Formula & Symmetry & Case & Method & Remark & Result \\
\hline
m-hafnium dioxide & - & Ir interstitial (Ir$_{\mathrm{i}}$), net magnetization 0 μB (q = +1), 1 μB (q = 0) & DD-r2SCAN & one charge is never the lowest (negative U) & ΔQ (+1/0) 6.40 amu^½ Å; largest single-atom relaxation between charge states +1 and 0 0.44 Å \\
4H-silicon carbide & - & B interstitial (B$_{\mathrm{i}}$), net magnetization 1 μB (q = +2), 0 μB (q = +1) & DFT (r2SCAN) & - & ΔQ (+2/+1) 1.02 amu^½ Å; largest single-atom relaxation between charge states +2 and +1 0.18 Å \\
monoclinic ZrO2 & P21/c & Co on Zr's site, net spin 4 μB at charge +1 and 5 μB at charge 0 & hybrid DFT (HSE06) & the same atoms are lower as another defect; the spin is unsure & ΔQ (+1/0) 2.07 amu^½ Å; largest single-atom relaxation between charge states +1 and 0 0.20 Å \\
germanium-I & - & Ti interstitial (Ti$_{\mathrm{i}}$), net magnetization 2 μB (q = +2), 3 μB (q = +1) & HISS & - & ΔQ (+2/+1) 1.33 amu^½ Å; largest single-atom relaxation between charge states +2 and +1 0.07 Å \\